DFT results

1. alpha-alumina (R-3c, rhombohedral), defect pair of Al-site Ca and Al-site Si (Ca_{Al}–Si_{Al}), charge +2, spin 1, about C1 symmetry, nucleus: Al with 6 O at 1.80 to 2.15 Å, 5.86 Å from the atom with the most spin: PBEsol on HSE06 geometries (remark: the isotropic part lacks core polarization) a_iso(²⁷Al) -7.08 MHz, ²⁷Al dipolar hyperfine coupling b (A_∥ = a_iso + 2b) 0.07 MHz
2. AlN (aluminum nitride), Al-site Mn (Mn_{Al}), charge 0, spin 2, about C3v symmetry, nucleus: Al with 4 N at 1.86 to 1.90 Å, 3.13 Å from the atom with the most spin, mean of 6 alike: HSE (remark: the isotropic part lacks core polarization) a_iso(²⁷Al) 4.40 MHz, ²⁷Al dipolar hyperfine coupling b (A_∥ = a_iso + 2b) 0.68 MHz